Simulation summary

Within HSE06 ΔSCF on r²SCAN+rVV10 geometries, a C atom (bonded to 3 H and O) of intact adsorbed MeOH on amorphous Al₂O₃ with 7.2 F atoms/nm² (coverage 0.90 per nm²) (remark: its lab check passed, but had no case like this; one small patch, and a learned potential made the glass; the surface is metastable, as it has a lower form) is found to have a binding energy E_b of the carbon 1s level with respect to the vacuum level of the surface without adsorbates (calibrated to one measured line) of 293.73 eV.
cyclic C(CHCH₃)CHCHCHCH adsorbed on the Mo(110) surface was studied in detailed balance with unit sticking on rev-vdW-DF2 (remark: this method missed its lab check on binding energies), where its lg(k_des/s⁻¹) at T = 200 °C equals -21.0, its lg(k_des/s⁻¹) at T = 300 °C equals -14.1 and its lg(k_des/s⁻¹) at T = 400 °C equals -9.2.